Calculated properties

Within r2SCAN, InFeZr₂ (P4/mmm, #123) is found to have a magnetisation of 0.14 T and a spin polarisation at Fermi level of 32 %.
Within r2SCAN, PtCo₂Ti (P4/mmm, #123) is found to have a magnetisation of 0.42 T and a spin polarisation at Fermi level of -90 %.
GaNa₂Rb₃F₉ (P-3m1, #164) was studied in r2SCAN, where its magnetisation equals 0.051 T and its spin polarisation at Fermi level equals -100 %.
PtCo₃ (Pmm2, #25) was studied in r2SCAN, where its magnetisation equals 1.46 T and its spin polarisation at Fermi level equals -60 %. Experimentally, PtCo3 (hexagonal, P63/mmc) has a saturation magnetisation of 1.38 T (298 K).